Calculated properties

Calculations on BaCu2O2 (space group I41/amd, tetragonal) with r²SCAN yield a Wulff area ratio A_{hkl}/A_total for the dominant form of 38 % and a flatness of the equilibrium crystal habit of 1.
Calculations on lanthanum nitride (space group I4mm, tetragonal) with r²SCAN yield a Wulff area ratio A_{hkl}/A_total for the dominant form of 73 % and a flatness of the equilibrium crystal habit of 1.